{"formula": "argutite (GeO2)", "case": "v_O–F_O pair, charge 0, spin 1/2, about C2v symmetry, nucleus: O with 3 Ge at 1.87 to 1.98 Å, 1.98 Å from the atom with the most spin, mean of 2 alike", "xc": "r²SCAN on HSE06 geometries", "¹⁷O NQCC [MHz]": 8.05, "spin density integrated over the atom's Voronoi cell [electrons]": 0.010}
{"formula": "cubic Y2O3", "sg": "Ia-3", "case": "F on O's site next to N on O's site, charge -1, spin 1/2, about C1 symmetry, nucleus: O with 4 Y at 2.21 to 2.30 Å, 4.56 Å from the atom with the most spin", "xc": "PBEsol on HSE06 geometries", "remark": "this charge is never the stable one; the sign means little, as η is near 1", "¹⁷O NQCC [MHz]": 1.08}
{"formula": "zircon-type HfSiO4", "case": "point defect La_Hf, charge 0, spin 1/2, about C1 symmetry, nucleus: O with 1 Si at 1.64 Å and 2 Hf at 2.12 to 2.27 Å, 2.7 Å from the atom with the most spin", "xc": "r²SCAN on HSE06 geometries", "remark": "the defect's images may have set the spin's place", "¹⁷O NQCC [MHz]": 3.12, "spin density integrated over the atom's Voronoi cell [electrons]": 0.013}
{"formula": "α-Al2O3", "case": "point defect Pd_Al, charge -1, spin 1, about C3 symmetry, nucleus: O with 4 Al at 1.82 to 2.01 Å, 4.22 Å from the atom with the most spin, mean of 3 alike", "xc": "r²SCAN on HSE06 geometries", "remark": "the sign means little, as η is near 1", "¹⁷O NQCC [MHz]": 2.06}
{"formula": "wurtzite ZnO", "sg": "P63mc", "case": "Ag on Zn's site next to Mg on Zn's site, charge +1, spin 1, about C1 symmetry, nucleus: O with 1 Mg at 1.93 Å, 2 Zn at 1.98 to 2.00 Å and 1 Ag at 2.09 Å, 2.09 Å from the atom with the most spin", "xc": "DD-PBE0 on HSE06 geometries", "remark": "the sign means little, as η is near 1", "¹⁷O NQCC [MHz]": 3.12}
{"formula": "ordered Hf0.5Zr0.5O2", "sg": "No. 7", "case": "point defect Cr_Hf, polar orthorhombic phase, Hf and Zr in alternate (001) planes, charge 0, spin 1, about C1 symmetry, nucleus: O with 1 Cr at 1.87 Å and 2 Zr at 2.08 to 2.21 Å, 1.87 Å from the atom with the most spin", "xc": "r²SCAN on HSE06 geometries", "¹⁷O NQCC [MHz]": -4.03, "spin density integrated over the atom's Voronoi cell [electrons]": -0.005}
{"formula": "MgO", "sg": "Fm-3m", "case": "Li on Mg's site next to N on O's site, charge 0, spin 1, about C2v symmetry, nucleus: O with 5 Mg at 2.06 to 2.09 Å and 1 Li at 2.16 Å, 2.98 Å from the atom with the most spin, mean of 4 alike", "xc": "r²SCAN on HSE06 geometries", "¹⁷O NQCC [MHz]": -0.52, "spin density integrated over the atom's Voronoi cell [electrons]": 0.038}
{"formula": "polar orthorhombic HfO2", "sg": "No. 29", "case": "point defect La_Hf, charge +1, spin 1, about C1 symmetry, nucleus: O with 2 Hf at 2.02 to 2.13 Å, 1 O at 2.29 Å and 1 La at 2.49 Å, 2.29 Å from the atom with the most spin", "xc": "r²SCAN on HSE06 geometries", "remark": "a lower, rearranged state exists; the defect's images may have set the spin's place; the electron may be partly the host's own", "¹⁷O NQCC [MHz]": -5.67, "spin density integrated over the atom's Voronoi cell [electrons]": 0.365}
{"formula": "bixbyite In2O3", "sg": "Ia-3", "case": "W on In's site next to a vacancy of In, charge +1, spin 1/2, on the In site with 6 O at a mean 2.18 Å and the In site with 6 O at a mean 2.19 Å, about C1 symmetry, nucleus: O with 4 In at 2.16 to 2.22 Å, 2.66 Å from the atom with the most spin", "xc": "DFT-HSE06", "remark": "this charge is never the stable one; the sign means little, as η is near 1", "¹⁷O NQCC [MHz]": -1.39, "η": 0.92}
{"formula": "hexagonal La2O3", "sg": "No. 164", "case": "v_La–Ge_La pair, charge -1, spin 1/2, about C1 symmetry, nucleus: O with 5 La at 2.59 to 2.88 Å and 3 O at 2.66 to 2.97 Å, with the most spin", "xc": "r²SCAN on HSE06 geometries", "remark": "this charge is never the stable one", "¹⁷O NQCC [MHz]": -13.4, "spin density integrated over the atom's Voronoi cell [electrons]": 0.769}
{"formula": "ZrSiO4", "sg": "No. 141", "case": "v_O–v_O pair, charge -1, spin 1/2, about C2 symmetry, nucleus: O with 1 Si at 1.63 Å and 2 Zr at 2.14 to 2.27 Å, 4.03 Å from the atom with the most spin, mean of 2 alike", "xc": "DFT-HSE06", "remark": "this charge is never the stable one; the sign means little, as η is near 1", "¹⁷O NQCC [MHz]": -2.70, "η": 0.95}
{"formula": "tetragonal SrTiO3", "sg": "No. 140", "case": "point defect Ru_Ti, charge +1, spin 3/2, about C1 symmetry, nucleus: O with 1 Ru at 1.90 Å, 1 Ti at 2.09 Å and 2 Sr at 2.72 Å, 1.9 Å from the atom with the most spin", "xc": "r²SCAN on HSE06 geometries", "remark": "some of the distortion may be the host's own", "¹⁷O NQCC [MHz]": -4.16, "spin density integrated over the atom's Voronoi cell [electrons]": 0.185}
{"formula": "monoclinic ZrO2", "sg": "P21/c", "case": "Ga on Zr's site next to Ta on Zr's site, charge +1, spin 1/2, about C1 symmetry, nucleus: O with 1 Ga at 1.91 Å and 2 Zr at 2.04 to 2.15 Å, 2.74 Å from the atom with the most spin", "xc": "r²SCAN on HSE06 geometries", "remark": "a lower, rearranged state exists", "¹⁷O NQCC [MHz]": -2.17, "spin density integrated over the atom's Voronoi cell [electrons]": 0.037}
{"formula": "rutile (TiO2)", "case": "F_O–Al_Ti pair, charge +1, spin 1/2, about C1 symmetry, nucleus: O with 2 Ti at 1.90 to 1.99 Å and 1 Al at 1.92 Å, 2.67 Å from the atom with the most spin", "xc": "r²SCAN on HSE06 geometries", "remark": "the sign means little, as η is near 1", "¹⁷O NQCC [MHz]": 1.59}
{"formula": "InGaZnO4 (indium gallium zinc oxide)", "sg": "No. 10", "case": "Mg_Zn–Li_Zn pair, Ga and Zn ordered in rows, charge +1, spin 1, about Cs symmetry, nucleus: O with 1 Ga at 1.92 Å, 1 Li at 1.99 Å and 1 Zn at 2.04 Å, with the most spin, mean of 2 alike", "xc": "r²SCAN on HSE06 geometries", "¹⁷O NQCC [MHz]": -11.6, "spin density integrated over the atom's Voronoi cell [electrons]": 0.742}